First-principles data

Calculations on the (110) Y5RuCu4 surface (P4/mmm, #123) (t_film = 7.2 Å) with r2SCAN yield a mean distance to the closest neighbouring atom of 2.883 Å, a separation of the film's two opposite outermost atomic planes of 4.926 Å and a shortest interatomic distance of 2.755 Å.